the reaction Al(CH3)2F* → Al(CH3)2* + F* on Al/Rh-terminated RhAl(110) by harmonic transition-state theory on rev-vdW-DF2 (remark: this method missed its lab check on barriers) → lg(k<sub>fwd</sub>/s⁻¹) at 200 °C 5.3, lg(k<sub>fwd</sub>/s⁻¹) at 300 °C 6.9, lg(k<sub>fwd</sub>/s⁻¹) at 400 °C 8.1, log10 k<sub>b</sub> (s⁻¹ per site, unit coverages) at 300 °C 12.7, log10 of the reactive sticking coefficient at 300 °C 0.0